MACE-MPA-0 (machine-learned potential) gives hexagonal RbVBr3 (rubidium vanadium bromide) (space group P63/mmc, No. 194) (uniaxially strained by -0.75% along [1-100]) a strain energy E_s of 0.139 meV atom⁻¹ and an axial stress under uniaxial loading (tensile positive) of -0.183 GPa.